Simulation summary

scalar-relativistic r²SCAN gives an isolated system of one neutral manganese atom and one neutral mercury atom (lowest-energy state found, classical scattering from the repulsive branch, as a function of c.m. collision energy) (remark: not checked against measurements) an elastic momentum-transfer cross section Qm at 100 eV of 4.66 Å², an elastic momentum-transfer cross section Qm at 300 eV of 2.87 Å², an elastic momentum-transfer cross section Qm at 1000 eV of 1.61 Å² and an elastic momentum-transfer cross section Qm at 3000 eV of 0.890 Å². scalar-relativistic MP2 predicts that an isolated pair of neutral Na and P atoms (lowest electronic state found, classical scattering by the repulsive part of the potential, by centre-of-mass energy) (remark: not checked against measurements) has an elastic momentum-transfer cross section Qm at 100 eV of 2.40 Å², an elastic momentum-transfer cross section Qm at 300 eV of 1.34 Å², an elastic momentum-transfer cross section Qm at 1000 eV of 0.593 Å² and an elastic momentum-transfer cross section Qm at 3000 eV of 0.234 Å². scalar-relativistic PBE0 gives an isolated system of one neutral germanium atom and one neutral tin atom (lowest-energy state found, classical scattering from the repulsive branch, as a function of c.m. collision energy) (remark: not checked against measurements) an elastic momentum-transfer cross section Qm at 100 eV of 4.50 Å², an elastic momentum-transfer cross section Qm at 300 eV of 2.91 Å², an elastic momentum-transfer cross section Qm at 1000 eV of 1.64 Å² and an elastic momentum-transfer cross section Qm at 3000 eV of 0.856 Å². scalar-relativistic ωB97M-V gives an isolated system of one neutral calcium atom and one neutral cesium atom (lowest-energy state found, classical scattering from the repulsive branch, as a function of c.m. collision energy) (remark: not checked against measurements) an elastic momentum-transfer cross section Qm at 100 eV of 5.29 Å², an elastic momentum-transfer cross section Qm at 300 eV of 3.05 Å², an elastic momentum-transfer cross section Qm at 1000 eV of 1.49 Å² and an elastic momentum-transfer cross section Qm at 3000 eV of 0.738 Å².